Simulation summary

PET-OMat-S (machine-learned potential) gives ZrGeSn2S4Se4 (P3m1) (remark: doubtful: it includes the strain energy of another functional's geometry) a ΔE$_{f}$ of -0.56 eV atom⁻¹.
PET-OMAD-S (machine-learned potential) gives Mg$_{2}$Zn$_{2}$SeTe$_{3}$ (Fmm2, orthorhombic) a ΔE$_{f}$ of -0.67 eV atom⁻¹.
MACE-MPA-0 (machine-learned potential) gives NaAgTaNbO$_{6}$ (R3, rhombohedral) a ΔE$_{f}$ of -2.37 eV atom⁻¹.
PBE predicts that VNbO$_{4}$ (Cmmm, orthorhombic) (remark: doubtful: it includes the strain energy of another functional's geometry) has a ΔE$_{f}$ of -2.47 eV atom⁻¹.